{"compound": "CuGeAsS", "space_group": "#24", "method": "r2SCAN", "mass density [g/cm3]": 5.02, "E_compound − E_competing phases [meV per atom]": 86, "cohesive energy (E_coh) [eV atom⁻¹]": 3.57}
{"compound": "La12Ag3MgGe4S28", "space_group": "#143", "method": "r2SCANh", "mass density [g/cm3]": 4.77, "E_compound − E_competing phases [meV per atom]": 39}
{"compound": "ZrMoN", "space_group": "#129", "method": "LDA", "mass density [g/cm3]": 8.61, "E_compound − E_competing phases [meV per atom]": 27, "density of states at the Fermi energy [per eV per atom]": 0.41}
{"compound": "BaSn3O4", "space_group": "#166", "method": "r2SCAN", "mass density [g/cm3]": 5.00, "E_compound − E_competing phases [meV per atom]": 215, "cohesive energy (E_coh) [eV atom⁻¹]": 4.57}
{"compound": "cubic strontium zirconium oxide", "method": "r2SCAN", "mass density [g/cm3]": 5.28, "E_compound − E_competing phases [meV per atom]": 51, "cohesive energy (E_coh) [eV atom⁻¹]": 6.74, "lab value": "density = 5.48 g/cm³ (cubic perovskite, pycnometry)"}
{"compound": "Sr16Ge7RuO32", "space_group": "P1", "method": "r2SCANh", "mass density [g/cm3]": 5.04, "E_compound − E_competing phases [meV per atom]": 28}
{"compound": "La4InTe3", "space_group": "#139", "method": "r2SCAN+rVV10", "mass density [g/cm3]": 6.38, "E_compound − E_competing phases [meV per atom]": -11, "cohesive energy (E_coh) [eV atom⁻¹]": 4.92, "density of states at the Fermi energy [per eV per atom]": 0.36}
{"compound": "cesium hexafluorostannate", "space_group": "#164", "method": "r2SCAN", "mass density [g/cm3]": 4.78, "E_compound − E_competing phases [meV per atom]": -66, "cohesive energy (E_coh) [eV atom⁻¹]": 4.12}
{"compound": "SnSeS", "space_group": "#14", "method": "r2SCAN+rVV10", "mass density [g/cm3]": 4.38, "E_compound − E_competing phases [meV per atom]": 99, "cohesive energy (E_coh) [eV atom⁻¹]": 3.47}
{"compound": "Li2In2GeSe6", "space_group": "#9", "method": "r2SCAN", "mass density [g/cm3]": 4.50, "E_compound − E_competing phases [meV per atom]": 10, "cohesive energy (E_coh) [eV atom⁻¹]": 3.29, "lab value": "density = 4.642 g/cm³ (monoclinic, X-ray density)"}
{"compound": "stannite Cu2CdSiTe4", "method": "r2SCAN", "mass density [g/cm3]": 5.78, "E_compound − E_competing phases [meV per atom]": 10, "cohesive energy (E_coh) [eV atom⁻¹]": 3.06, "lab value": "density = 5.8811 g/cm³ (tetragonal, calculated from X-ray cell)"}
{"compound": "Ti5Ga3O", "space_group": "#193", "method": "r2SCAN", "mass density [g/cm3]": 5.94, "E_compound − E_competing phases [meV per atom]": -16, "cohesive energy (E_coh) [eV atom⁻¹]": 4.92, "density of states at the Fermi energy [per eV per atom]": 0.49}
{"compound": "Mn2RuSn3", "space_group": "#65", "method": "r2SCAN", "mass density [g/cm3]": 7.89, "E_compound − E_competing phases [meV per atom]": -31, "cohesive energy (E_coh) [eV atom⁻¹]": 3.91, "density of states at the Fermi energy [per eV per atom]": 0.32}
{"compound": "Ga2BiP", "space_group": "I-42d", "method": "r2SCAN", "mass density [g/cm3]": 6.22, "E_compound − E_competing phases [meV per atom]": 60, "cohesive energy (E_coh) [eV atom⁻¹]": 3.05}
{"compound": "ZrGeTe3", "space_group": "#62", "method": "r2SCAN+rVV10", "mass density [g/cm3]": 5.71, "E_compound − E_competing phases [meV per atom]": 57, "cohesive energy (E_coh) [eV atom⁻¹]": 4.13}
{"compound": "Gd2Mo4O15", "space_group": "#2", "method": "r2SCAN", "mass density [g/cm3]": 4.88, "E_compound − E_competing phases [meV per atom]": 0, "cohesive energy (E_coh) [eV atom⁻¹]": 6.07}